{"compound": "Si(111) with one H bonded to every outermost Si atom", "system": "etch step (*Si)GeHF2 + H2O(g) → *SiH + GeHF2(OH)(g) (H2O breaking the last Ge-Si back bond), in-plane supercell area: 1.15 nm2", "method": "transition-state theory on r2SCAN+rVV10", "remark": "this method missed its lab check on barriers", "log10 of the rate of crossing the barrier in s⁻¹ (from the gas at 1 Torr, per free site, 25 °C)": -23.4, "log10 of the rate of crossing the barrier in s⁻¹ (from the gas at 1 Torr, per free site, 250 °C)": -12.3, "log10 of the rate of crossing the barrier in s⁻¹ (from the gas at 1 Torr, per free site, 600 °C)": -6.2, "log10 of the rate constant of crossing the barrier in s⁻¹ (from the adsorbed state, 25 °C)": -17.4, "log10 of the rate constant of crossing the barrier in s⁻¹ (from the adsorbed state, 250 °C)": -4.7}